When an ordered alloy formed by replacing 1 out of every 8 Al atoms with Si in aluminum nitride (AlN) (P63mc) (wurtzite-type, uncharged Al7SiN8 cell in space group P3m1, [0001] tensile loading with all other stresses relaxed to zero) is calculated with DFT (r2SCAN) (remark: run without spin, though a magnetic state lies lower at the highest stress), the transverse strain (perpendicular to the load and to [2-1-10], at 1% tensile strain) is -0.2 %, the transverse strain (perpendicular to the load and to [2-1-10], at 2.5% tensile strain) is -0.6 %, the transverse strain (perpendicular to the load and to [2-1-10], at 5% tensile strain) is -1.0 %, the transverse strain (perpendicular to the load and to [2-1-10], at 7.5% tensile strain) is -1.4 %, the transverse strain (perpendicular to the load and to [2-1-10], at 10% tensile strain) is -1.6 % and the transverse strain (perpendicular to the load and to [2-1-10], at 12.5% tensile strain) is -1.8 %.